tetragonal PbO, 2D form, 2 layers thick | vdW-DF-C09 | cleavage energy: 0.4 J/m2
W2MoS4Se2 (Cm), sheet, 1 layer | PET-MAD-S 1.6+D3(BJ) (machine-learned potential) | cleavage energy: 0.5 J/m2
InAl$_2$GaSe$_6$ (Cm), 2D form, 2 layers thick | PBE+D3(BJ) | cleavage energy: 0.5 J/m2
GeSSe (P2/m), sheet, 1 layer | PBE+D3(BJ) | cleavage energy: 0.4 J/m2
PbZrBr$_6$ (P312), 2D form, 2 layers thick | LDA | cleavage energy: 0.1 J/m2
MoWS$_4$ (C2/m), 2D form, 3 layers thick | PBE+D3(BJ) | cleavage energy: 0.6 J/m2
2H-NbS$_2$ (P6$_3$/mmc), 2D form, 2 layers thick | PBE+D3(BJ) | cleavage energy: 0.5 J/m2
CuScAsCl (R3m), 2D form, 1-layer | LDA | cleavage energy: 0.2 J/m2